First-principles data

* gas-phase proton-transfer reaction Ru(NH2)2F3 + NH3 → Ru(NH2)3F2 + HF: ωB97X-D3(BJ) newly formed Ru–N bond distance in product 1 1.83 angstrom, Ru–N Mayer bond order in the first product (new bond) 1.18, Hirshfeld partial charge on the Ru atom of the first product 0.76 e, newly formed H–F bond distance in product 2 0.93 angstrom, Mayer bond order of the new H-F bond in the second product 0.97